Q: What does DFT (LDA) give for Cd2SeTe(100) surface (space group Pmn21, no. 31) (8.9 Å film)?
A: The computed bandgap is 1.2 eV.

Task: estimate the rVV10 result for As2Se3 (space group P-3m1, no. 164).
Answer: computed bandgap 0.3 eV
Experimentally, As2Se3 (amorphous) has an optical gap of 1.76 eV (Tauc plot).

Q: What does DFT-r2SCAN give for Sr2CaO3(10-10) surface (space group P-3m1, no. 164) (9.2 Å film)?
A: The computed bandgap is 1.3 eV.

Q: What does PBEsol+SOC give for CoCu (space group R-3m, no. 166)?
A: The computed bandgap is 0.0 eV.

Task: estimate the DFT (LDA) result for BaCu2Sb2Se6 (space group P-1, no. 2).
Answer: computed bandgap 0.5 eV

Task: estimate the DFT-r2SCAN result for ScGaAlInN4 (space group Pm).
Answer: computed bandgap 2.2 eV

Task: estimate the BEEF-vdW result for V3Mo2Rh (space group P4/mmm).
Answer: computed bandgap 0.0 eV

Task: estimate the DFT-r2SCAN result for the (100) surface of MgZnTe2 (space group Pna21) (11.4 Å film).
Answer: computed bandgap 2.7 eV

Task: estimate the vdW-DF3-opt2 result for Cu6Zn(10-11) surface (space group R-3, no. 148) (4.2 Å film).
Answer: computed bandgap 0.0 eV

Q: What does HISS give for Ta2NbMo3(110) surface (space group P4/mmm, no. 123) (4.5 Å film)?
A: The computed bandgap is 0.0 eV.

Task: estimate the evGW0@PBEsol result for Cd4Hg2MgZnTe8 (space group P1, no. 1).
Answer: computed bandgap 0.9 eV

Task: estimate the DFT-HSE06 result for CdZn2Se3(010) surface (space group Cc, no. 9) (12.3 Å film).
Answer: computed bandgap 2.4 eV

Q: What does DFT-PBEsol give for B2 TiRu(110) surface (space group Pm-3m, no. 221) (12.9 Å film)?
A: The computed bandgap is 0.0 eV.
When bulk TiRu (B2, Pm-3m) is measured, the band gap is 0 eV (a metal, no gap).

Q: What does DFT-PBEsol give for BaCaZnAs2(110) surface (space group Cmc21, no. 36) (12.5 Å film)?
A: The computed bandgap is 0.9 eV.

Task: estimate the HLE16 result for SrGe2I3Br3 (space group Cm, no. 8).
Answer: computed bandgap 3.0 eV

Task: estimate the DFT-PBEsol result for V4Al5 (space group I4/mmm).
Answer: computed bandgap 0.0 eV

Task: estimate the DFT-HSE06 result for Hf2NiCu3Ga2(11-20) surface (space group P3m1, no. 156) (10.3 Å film).
Answer: computed bandgap 0.0 eV

Task: estimate the DFT-HSE06 result for Cs2Mg2Zn6AsP5 (space group Fmm2, no. 42).
Answer: computed bandgap 1.3 eV

Q: What does HSE06@PBE give for Li2S(11-20) surface (space group P63/mmc, no. 194) (3.9 Å film)?
A: The computed bandgap is 3.9 eV.

Q: What does HSE12s give for the (100) surface of HfO2 (space group Pmn21) (6.8 Å film)?
A: The computed bandgap is 5.3 eV.
In the lab, bulk HfO2 (phase not stated) shows a band gap of 5.55 eV.

Q: What does PBEsol+DMFT give for TiFeSi (space group Pnma, no. 62)?
A: The computed bandgap is 0.0 eV.

Q: What does DFT-HSE06 give for Nb4B2SnAs(11-20) surface (space group P-6m2, no. 187) (5.0 Å film)?
A: The computed bandgap is 0.0 eV.

Q: What does DFT-HSE06 give for La2Co4SiGeN2 (space group Amm2)?
A: The computed bandgap is 0.0 eV.

Task: estimate the DFT-HSE06 result for RhPt2Zn (space group R-3m, no. 166).
Answer: computed bandgap 0.0 eV